## alpha-quartz GeO₂ (P3₁21), N_{O}, charge +1, spin 1, about C1 symmetry, nucleus: Ge with 3 O at 1.71 to 1.73 Å and 1 N at 1.93 Å, 1.93 Å from the atom with the most spin
DD-PBE0 on HSE06 geometries results
remark: a lower, rearranged state exists; the isotropic part lacks core polarization
isotropic ⁷³Ge hyperfine coupling a: 9.52 MHz
axial ⁷³Ge hyperfine coupling b (A∥ = a + 2b): 0.34 MHz

## zincblende Si₀.₅Ge₀.₅, P_{Si}–Hᵢ complex, an ordered alloy, charge +1, spin 1/2, about C3v symmetry, nucleus: Ge with 4 Si at 2.39 to 2.40 Å, 8.27 Å from the atom with the most spin, mean of 3 alike
PBEsol on HSE06 geometries results
remark: this charge is never the stable one; the isotropic part lacks core polarization
isotropic ⁷³Ge hyperfine coupling a: -7.48 MHz
axial ⁷³Ge hyperfine coupling b (A∥ = a + 2b): -0.25 MHz